Computed values

Bi (P4/nmm), at 4.5 GPa | DFT-PBE | volumetric strain -10.12 %